DFT results

Calculations on Li4Y3PuSe8 (space group R-3m) with r2SCAN yield a magnetic moment of 0.00 μB per atom.
Calculations on CuH₂P₂O₇ (space group C2/c) with r2SCAN+rVV10 yield a magnetic moment of 0.00 μB per atom.
Calculations on Na₈Mn₄O₁₁ (space group P1) with r2SCAN+U yield a magnetic moment of 0.00 μB per atom.
With r2SCAN, we obtain for full-Heusler Fe₂NbGa (space group Fm3̄m) a magnetic moment of 0.00 μB per atom.
With r2SCAN, we obtain for V₂Ru₃Si (space group Cmmm) a magnetic moment of 0.27 μB per atom.
Calculations on CoNiRh₄ (space group C2/m) with r2SCAN yield a magnetic moment of 0.00 μB per atom.
With r2SCAN+U+rVV10, we obtain for LiMnBr₃ (space group P2₁/m) a magnetic moment of 0.00 μB per atom.
Calculations on Rb₃NpF₆ (space group P2₁/c) with r2SCAN+U yield a magnetic moment of 0.40 μB per atom.
Calculations on Ti₆VTe₂ (space group P6̄2m) with r2SCAN yield a magnetic moment of 0.33 μB per atom.
With r2SCAN, we obtain for TiNi2Pt9 (space group P4/mmm) a magnetic moment of 0.00 μB per atom.
With r2SCAN, we obtain for ScV₅Ru₆ (space group Cmmm) a magnetic moment of 0.25 μB per atom.
Calculations on Y₂Cr₄Ga₃N₃ (space group C2/c) with r2SCAN yield a magnetic moment of 0.00 μB per atom.